Calculated properties

[r2SCAN with spin-orbit coupling] wurtzite HgSe [P63mc]: inversion energy by r2SCAN (negative if inverted) = -0.70 eV
[r2SCAN with spin-orbit coupling] PbGeAs2 [I-42d]: inversion energy by r2SCAN (negative if inverted) = 1.36 eV
[r2SCAN with spin-orbit coupling] SbAs [Pbam]: inversion energy by r2SCAN (negative if inverted) = -0.01 eV
[r2SCAN with spin-orbit coupling] BaCdInBi2 [P63/mmc]: inversion energy by r2SCAN (negative if inverted) = -0.93 eV
[r2SCAN with spin-orbit coupling] Ca2PbSnPo3Te [Pmmm]: inversion energy by r2SCAN (negative if inverted) = -0.50 eV
[r2SCAN with spin-orbit coupling] AgGaGe2As4 [No. 82]: inversion energy by r2SCAN (negative if inverted) = -0.23 eV
[r2SCAN with spin-orbit coupling] Bi2Sn2Te5 [P-3m1]: inversion energy by r2SCAN (negative if inverted) = -0.07 eV